DFT results

Within r2SCAN+rVV10 on rescaled r2SCAN geometries, carbon trapped by the zirconium vacancy in ZrSi2 in Cmcm (remark: not checked against measurements) is found to have a base-10 logarithm of the number of vacancies per host atom needed to bind half of the carbon atoms at 100 °C of -17.7, a base-10 logarithm of the number of vacancies per host atom needed to bind half of the carbon atoms at 400 °C of -10.1 and a base-10 logarithm of the number of vacancies per host atom needed to bind half of the carbon atoms at 800 °C of -6.6.